Task: estimate the PET-MAD-S 1.6 (machine-learned potential) result for rhombohedral GaAl3BSb5 [#160].
Answer: mean atomic volume 27.1 Å³/atom

Task: estimate the PET-OMat-S (machine-learned potential) result for tetragonal UNi5Si3 [#123].
Answer: mean atomic volume 13.0 Å³/atom

Task: estimate the PBEsol+D3 result for triclinic C10H12N4O5Se [#1] (remark: doubtful).
Answer: CBM effective mass 7.28 m0

Task: estimate the SevenNet-l3i5 (machine-learned potential) result for InAl4P4Sb [Imm2].
Answer: mean atomic volume 23.5 Å³/atom

Task: estimate the GGA-PBEsol result for Fe6GaTl [P4/mmm] (+1.5% biaxial strain in the (001) plane).
Answer: mean atomic volume 12.7 Å³/atom

Q: What does rev-vdW-DF2 give for SiBr4 [I-43m] (at 0.5 GPa)?
A: The CBM effective mass is 1.15 m0.

Task: estimate the SevenNet-l3i5 (machine-learned potential) result for tetragonal NbRu3 [#139] (uniaxial strain ∥ [001]: -1.2%).
Answer: energy difference ΔE with respect to the unstrained lattice 0.401 meV/atom and applied uniaxial stress (σ > 0 for tension) -0.681 GPa

Q: What does HSE06+D3 give for orthorhombic C7BrF4N [#33] (1 GPa)?
A: The computed electronic band gap is 4.29 eV.